DFT results

ordered Cd0.125Zn0.875S0.625Se0.375 in P3m1, No. 156 by PBEsol → incompressibility 70 GPa
Ge1 Lu1 Ni4 in F-43m, No. 216 by PET-OMat-S (machine-learned potential) → cell volume per atom 13.4 Å³ per atom
Al3 As2 N1 in I-4m2, No. 119 by r²SCAN → wavenumber of the lowest-lying optical phonon at the Brillouin zone centre (negative if imaginary) 95.33 cm^-1, lattice thermal conductivity at 300 K, averaged over x, y and z 23.41 W/(m K), κ_lat ⊥ c at 300 K 26.28 W/(m K), average κ_L at 300 K (isotopically pure) 23.41 W/(m K)
Cu1 K1 Te1 in Cmcm, No. 63 by N12 → electron band mass 0.45 m_e
Ba1 Cu1 Si2 in R-3m, No. 166 by PBEsol (remark: without LO-TO splitting) → top zone-centre optical mode 297 cm^-1
Bi2 Ca2 O7 in C2/m, No. 12 by HSE06 → calculated band gap 2.58 eV
Cl4 Cu1 Li3 in I-42m, No. 121 by PET-OMat-S (machine-learned potential) → c44 13.79 GPa, ν_H 0.353, polycrystalline longitudinal elastic wave velocity v_l 4.266 km/s, polycrystalline shear wave velocity 2.031 km/s, elastic Debye temperature θ_D 248.7 K
Hg4 Pb1 Se2 Te3 in R3m, No. 160 by LAK (remark: doubtful: it includes the strain energy of another functional's geometry) → formation energy per atom -0.06 eV/atom
Ca1 Ge1 Pd1 Si2 in I4mm, No. 107 by PBEsol → formation energy per atom -0.57 eV/atom
Cl6 K1 Mg1 Sb1 in P312, No. 149 by B3PW91 → calculated lowest direct band-gap energy E_dir 4.773 eV
Au1 Ba1 La1 S2 Se1 in Cmcm, No. 63 by PBEsol → cell volume per atom 26.3 Å³ per atom
ZrSc5Ru2Pt4 in I4/mmm by MACE-MPA-0 (machine-learned potential) → polycrystalline shear wave velocity 2.142 km/s, elastic Debye temperature θ_D 275.7 K
Cu6 Sb1 Y1 in P4/mmm, No. 123 by HSE06 → electronic density of states near the Fermi level (within about 0.2 eV) 0.360 states/eV per atom
Hf2 N6 V1 Zr3 in P-62m, No. 189 by TM → formation energy per atom -1.69 eV/atom
Al1 C1 Ga1 O1 in Pmm2, No. 25 by HISS → calculated band gap 2.51 eV
ordered AlP0.25As0.25Sb0.5 in I-4, No. 82 by PBEsol → cell volume per atom 25.1 Å³ per atom